| crystal | system | functional | remark | magnetization M [μB per atom] |
|---|---|---|---|---|
| CuMoO$_4$-III(0 1 0) surface | 4.8 Å film | HSE | not the ground state; doubtful: two programs disagree under PBEsol | 0.2 |